Simulation summary

[DFT (PBEsol)] Y₆Cu₂Zn₃Ag intermetallic in I4mm (remark: doubtful: the k-mesh, or the interpolation on it, may be too coarse): alloy formation enthalpy from the P4/mmm parent compounds Y₃CuZn₂ and Y₃CuAg₂ = 1.645 meV/atom